{"formula": "2H-SiC", "xc": "r2SCAN meta-GGA", "Δa/a0 in percent at a ΔV/V0 of 1%": 0.33, "percent change in lattice parameter c per 1% change in volume": 0.34}